| formula | space group | system | functional | remark | result |
|---|---|---|---|---|---|
| KAlSeS | C2 | - | WC | - | calculated band gap 3.1 eV |
| Al2CO | P-4m2 | - | DFT-HSE06 | - | mean electron effective mass 0.28 electron masses |
| W5Ru | Cmmm, #65 | - | DFT-HSE06 | - | density of states within about 0.2 eV of the Fermi level 0.611 states/eV per atom |
| Ga4P3As | Pmm2, #25 | - | PET-OMat-S (machine-learned potential) | - | lowest optical phonon at the zone centre (negative if imaginary) 78.56 cm⁻¹; mean lattice thermal conductivity at 300 K 37.35 W/(m K); mean lattice thermal conductivity at 300 K with a single isotope of each element 38.62 W/(m K) |
| RuPdSi2 | Fm-3m | - | DFT-HSE06 | - | volume 13 Å³ per atom |
| BaZn5 | P6/mmm | - | DFT-r2SCAN | - | volume 21 Å³ per atom |
| ScS2 | C2/m, #12 | - | DFT-r2SCAN | - | static dielectric constant 14 |
| V6AlGa | Pm-3 | - | DFT-HSE06 | doubtful: it includes the strain energy of another functional's geometry | formation energy -0.2 eV per atom |
| ScMoN3 | Ama2, #40 | biaxial ε_∥ = +3%, (100) plane | DFT-HSE06 | - | calculated smallest direct gap 2.292 eV; energy relative to the unstrained cell 13.46 meV/atom; mean in-plane stress, positive in tension 4.979 GPa |
| bismuth arsenate | Pbcn, #60 | - | DFT-PBEsol | - | shear modulus (Hill average) 46.72 GPa; Young's modulus (Hill average) 124.5 GPa; Poisson's ratio (Hill average) 0.332; longitudinal speed of sound in a polycrystal 5.028 km/s; transverse speed of sound in a polycrystal 2.519 km/s |
| HfCoNiSi3 | R3m | +0.5% biaxial strain in the (0001) plane | DFT-HSE06 | - | density of states within about 0.2 eV of the Fermi level 0.260 states/eV per atom; energy relative to the unstrained cell 0.611 meV/atom; mean in-plane stress, positive in tension 1.440 GPa |
| Heusler LaAg2In | - | - | DFT-PBEsol | - | calculated band gap 0.0 eV |